Calculated properties

| crystal | space group | case | method | result |
|---|---|---|---|---|
| Mg2Sc2Zr | - | (001) film, about 11 Å thick (on the ordered crystal's own axes) | rev-vdW-DF2 | density of states within about 0.2 eV of the Fermi level 1.184 states/eV per atom |
| monoclinic Cu12As4PS15 | Cm, monoclinic | - | WC | density of states within about 0.4 eV of the Fermi level 0.266 states/eV per atom |
| indium(III) antimonide | - | thin (110)-oriented layer, about 8 Å thick, with As for the outermost Sb | HISS | calculated band gap 0.00 eV |
| Co-Pt-Cu compound CoPt2Cu | - | thin (110)-oriented layer, about 8 Å thick | PBEsol | net magnetic moment 0.69 μB per atom |